Calculated properties

With r²SCANh, we obtain for BaZnSiO4 (P63) a formation energy of -2.82 eV per atom.